{"formula": "Al₂GaSb₃", "sg": "Cc", "xc": "PET-OMAD-S (machine-learned potential)", "volume per atom [Å³/atom]": 28.9}
{"formula": "NbTiCa₂O₆", "sg": "P4/mmm", "xc": "SevenNet-0 (machine-learned potential)", "incompressibility [GPa]": 172}
{"formula": "MgCdCl4", "case": "sheet", "xc": "PET-OMAD-S+D3(BJ) (machine-learned potential)", "remark": "without LO-TO splitting", "top zone-centre optical mode [1/cm]": 326}
{"formula": "GeSiCSn", "sg": "Pmm2", "case": "P = 8 GPa", "xc": "PBEsol", "density of states N(E) averaged over approximately EF ± 0.2 eV [states/eV per atom]": 0.239, "mean Fermi velocity ⟨vF⟩ [10⁵ m/s]": 8.850}